DFT results

ordered InSb0.5P0.5 (space group I-42d, no. 122) (temperature: 300, bands: hse06, carriers: electrons, doping: 19) was studied in perturbation theory (r2SCAN), where its ε_inf specified in the AMSET settings equals 12.7. CuCdAlS3 (space group C222_1, no. 20) was studied in HSE06 hybrid DFT, where its computed E_g^dir equals 2.47 eV and its computed band gap including spin-orbit coupling equals 2.46 eV. Bi5Ga2O12 (space group C2/m, no. 12) was studied in r2SCAN meta-GGA (remark: the magnetic order is undecided), where its maximum magnetic moment on an individual atom equals 0.09 μ_B, its volume magnetization μ_0M equals 0.04 T, its magnitude of the spin polarization at the Fermi level equals 69 % and its energy by which FM order is favored over the best competing order equals 1 meV per magnetic atom. Within r2SCAN meta-GGA, Ti3CSe (space group Cmcm, no. 63) is found to have a rigidity modulus of 91 GPa and a Young's modulus (Y) of 227 GPa. The (100) face of Mg16Ga8SbP7N32 (space group Cm, no. 8) was studied in r2SCAN meta-GGA, where its surface energy per unit area equals 1.52 J/m². Mn4Cu2Ga2N (space group P4/mmm, no. 123) was studied in r2SCAN meta-GGA, where its maximum magnetic moment on an individual atom equals 3.34 μ_B, its volume magnetization μ_0M equals 0.00 T, its magnitude of the spin polarization at the Fermi level equals 0.00 % and its energy by which FM order is favored over the best competing order equals -65 meV per magnetic atom. Within r2SCAN meta-GGA, a He interstitial in Sc5HfC4 (space group C2/m, no. 12) is found to have a M_tot(host cell + one He atom) − M_tot(host cell) of -2.18 μ_B. Within r2SCAN+rVV10, HgGeSb2 (space group I-42d) is found to have a formation energy of the most stable exchange antisite pair of 0.47 eV. The (100) face of CuCr2Te4 (space group Fd-3m, no. 227) was studied in RPBE, where its ΔE_H (RPBE) equals 0.17 eV, its ΔE_Cl (RPBE) equals -0.38 eV and its RPBE adsorption energy of H relative to that of Cl equals 0.55 eV. CaFe2O4-type BaGd2O4 was studied in HSE06 hybrid DFT, where its maximum magnetic moment on an individual atom equals 6.87 μ_B, its volume magnetization μ_0M equals 0.00 T and its energy by which FM order is favored over the best competing order equals -2 meV per magnetic atom. AgCdInS3 (space group Cc, no. 9) was studied in r2SCAN+rVV10, where its mass density equals 4.86 g/cc, its energy relative to competing phases equals 17 meV per atom and its cohesive energy of the solid equals 3.35 eV/atom. Dy4HgSe2 (space group I4/mmm, no. 139) was studied in r2SCAN+rVV10, where its formation enthalpy equals -1.29 eV/atom.